{"formula": "BaMgZn2Ge2", "sg": "No. 164", "xc": "r2SCAN", "volume [Å³/atom]": 21.9}
{"formula": "ScNi3Ge2", "sg": "No. 191", "xc": "r2SCAN", "electrons per atom (filled shells, Sc 3d)": 1.9, "band centre from the Fermi level (filled shells, Sc 3d) [eV]": -2.18, "electrons per atom (filled shells, Ni 3d)": 8.9, "band centre from the Fermi level (filled shells, Ni 3d) [eV]": -2.39, "electrons per atom (filled shells, Ge 4s)": 1.4, "band centre from the Fermi level (filled shells, Ge 4s) [eV]": -9.84}
{"formula": "La3Ni7Cu2", "sg": "No. 166", "xc": "r2SCAN", "colour CIELAB (L*)": 80, "colour CIELAB (a*)": 2, "colour CIELAB (b*)": 2, "colour CIELAB (C*)": 3}
{"formula": "V2Al5Ge5", "sg": "No. 63", "xc": "r2SCAN", "plasma frequency [eV]": 2.60, "rms Fermi velocity [×10⁵ m/s]": 3.79, "resistivity times mean free path [×10⁻¹⁶ Ω m²]": 29.9, "lowest plasma frequency [eV]": 2.05, "highest plasma frequency [eV]": 3.07, "resistivity times mean free path along best axis [×10⁻¹⁶ Ω m²]": 24.8}